According to r2SCAN meta-GGA, Ba-substituted polar orthorhombic HfO<sub>2</sub> with Ba on 3.12% of cation sites and 1.56% of the O sites vacant to compensate it ((001) film at -1% biaxial strain, one quasi-random Hf31BaO63 cell, single domain, axis 1 the long one and 3 along the polarization as counted from fluorite) (remark: not checked against measurements) has an effective thin-film piezoelectric coefficient d<sub>33</sub>,f (substrate-clamped, along the surface normal) of -2.48 pm/V.